Simulation summary

We ran AM05 on ferroelectric LiNbO3 (space group R3c) (-2% uniaxial strain along [1-100]) and found that its reciprocal of the direction-averaged inverse hole effective mass is 1.922 mₑ.
When cubic perovskite LAO ((001) biaxial strain, ε = +1%) is calculated with PBEsol (remark: doubtful), the reciprocal of the direction-averaged inverse hole effective mass is 0.898 mₑ.
When Sn₂Ge₃SiN₈ (space group Cm, #8) is calculated with r2SCAN, the reciprocal of the direction-averaged inverse hole effective mass is 0.887 mₑ.
When ZnSnO₃ (zinc metastannate) (space group R32, #155) is calculated with PBE+D3, the reciprocal of the direction-averaged inverse hole effective mass is 1.768 mₑ.
When Hf₃ZrS₅Se₃ (space group Pm, #6) (+4.5% strain along [100], no Poisson relaxation) is calculated with PBE+D3(BJ), the reciprocal of the direction-averaged inverse hole effective mass is 0.296 mₑ, the strain energy is 17.53 meV atom⁻¹ and the σ (uniaxial, tension positive) is 5.422 GPa.
When ZrGeO₄ (zirconium germanate) (space group Pmn2₁, #31) is calculated with PBEsol, the reciprocal of the direction-averaged inverse hole effective mass is 1.766 mₑ.
When LaScO₃ (lanthanum scandate) (space group P3m1, #156) (under an applied pressure of 8 GPa) is calculated with revPBE (remark: doubtful), the reciprocal of the direction-averaged inverse hole effective mass is 2.059 mₑ.
When Li2GeO3 (space group Cmc21) is calculated with PBE (remark: doubtful), the reciprocal of the direction-averaged inverse hole effective mass is 2.982 mₑ.
We ran LDA on InAlGaN₃ (space group Cm, #8) (remark: doubtful) and found that its reciprocal of the direction-averaged inverse hole effective mass is 0.528 mₑ.
We ran PBEsol on Sr2HfTiO6 (space group I4/m) (-1.5% biaxial strain in the (001) plane) (remark: doubtful) and found that its reciprocal of the direction-averaged inverse hole effective mass is 1.963 mₑ.
When ZnSnO₂ (space group P4mm, #99) is calculated with r²SCAN+D3(BJ), the reciprocal of the direction-averaged inverse hole effective mass is 1.846 mₑ.
We ran WC on SiO₂ (silicon dioxide) (space group Fd3̄m, #227) (remark: doubtful) and found that its reciprocal of the direction-averaged inverse hole effective mass is 1.554 mₑ.
When Cd3ZnHgSeTe4 (space group C222) is calculated with PBE (remark: doubtful: the gap is so narrow that the bands may be inverted), the reciprocal of the direction-averaged inverse hole effective mass is 0.072 mₑ.
When Al2AsSb (space group R3m) is calculated with PBE, the reciprocal of the direction-averaged inverse hole effective mass is 0.180 mₑ, the isotropic shear modulus μ (Hill approximation) is 34.06 GPa, the Hill-averaged Young's modulus is 84.83 GPa, the C11 is 105.4 GPa and the C12 is 32.23 GPa.
When AlB₂N₂Sb (space group Cm, #8) is calculated with r²SCAN+rVV10, the reciprocal of the direction-averaged inverse hole effective mass is 0.404 mₑ.
When Ge2SSe (space group Pmn21) is calculated with PW91, the reciprocal of the direction-averaged inverse hole effective mass is 0.299 mₑ.
When Mg₂CdZnO₄ (space group P4/mmm, #123) is calculated with r²SCAN+rVV10 (remark: doubtful), the reciprocal of the direction-averaged inverse hole effective mass is 0.650 mₑ.
We ran PBE+D3(BJ) on Zn₂AsBr (space group P2, #3) ((001) biaxial strain, ε = -1.6%) (remark: doubtful: the gap is so narrow that the bands may be inverted) and found that its reciprocal of the direction-averaged inverse hole effective mass is 0.319 mₑ.
When sidorenkite (Na₃MnCPO₇) (+2% strain along [001], no Poisson relaxation) is calculated with PBEsol (remark: doubtful), the reciprocal of the direction-averaged inverse hole effective mass is 1.951 mₑ.
We ran PBEsol on cubic calcium zirconium oxide (remark: doubtful) and found that its reciprocal of the direction-averaged inverse hole effective mass is 1.275 mₑ.
We ran LDA on GaBiO₄ (space group P3₁21, #152) (remark: doubtful) and found that its reciprocal of the direction-averaged inverse hole effective mass is 5.123 mₑ.
When W₃MoSe₈ (space group P6̄m2, #187) ((0001) biaxial strain, ε = -2%) is calculated with GFN1-xTB (tight binding) (remark: doubtful), the reciprocal of the direction-averaged inverse hole effective mass is 0.996 mₑ.
We ran PBE on Ga6AsN5 (space group P31m) (+1.6% biaxial strain in the (0001) plane, other dimensions held) and found that its reciprocal of the direction-averaged inverse hole effective mass is 0.265 mₑ, its strain energy is 6.906 meV atom⁻¹ and its mean biaxial stress (tension positive) is 5.099 GPa.
When Ga₃P₂As (space group P3m1, #156) (applied [112̄0]–[0001] shear of +4.5%) is calculated with PBEsol, the reciprocal of the direction-averaged inverse hole effective mass is 0.169 mₑ, the strain energy is 5.817 meV atom⁻¹ and the shear stress component is 1.980 GPa.
We ran PBE+D3 on AlCl₃ (aluminium chloride) (space group C2/m, #12) (under biaxial strain of +2.4% in the (001) plane, other dimensions fixed) and found that its reciprocal of the direction-averaged inverse hole effective mass is 1.711 mₑ, its strain energy is 7.674 meV atom⁻¹ and its mean biaxial stress (tension positive) is 2.153 GPa.
When RbLiSe2 (space group P63/mmc) is calculated with PBEsol (remark: doubtful), the reciprocal of the direction-averaged inverse hole effective mass is 0.913 mₑ.
When In₃GaN₄ (space group C2/m, #12) is calculated with LDA (remark: doubtful), the reciprocal of the direction-averaged inverse hole effective mass is 0.563 mₑ.
When AlYO₃ (space group P3m1, #156) (under an applied pressure of 4.5 GPa) is calculated with PBEsol, the reciprocal of the direction-averaged inverse hole effective mass is 1.249 mₑ.
Experimentally, unstrained PbS (Fm-3m) has a hole mass of 0.1 m_e (approximate). We ran r2SCAN on galena (lead(II) sulfide) (+2.4% strain along [001], no Poisson relaxation) and found that its reciprocal of the direction-averaged inverse hole effective mass is 0.154 mₑ, its strain energy is 5.729 meV atom⁻¹ and its σ (uniaxial, tension positive) is 2.872 GPa.
When BaSrHfZrO6 (space group Pmmm) is calculated with PBE (remark: doubtful), the reciprocal of the direction-averaged inverse hole effective mass is 1.277 mₑ.
We ran r2SCAN on ScIn2GaO6 (space group R3) (remark: doubtful) and found that its reciprocal of the direction-averaged inverse hole effective mass is 1.647 mₑ.
We ran r2SCAN on NaInPI (space group R3m, #160) and found that its reciprocal of the direction-averaged inverse hole effective mass is 0.345 mₑ.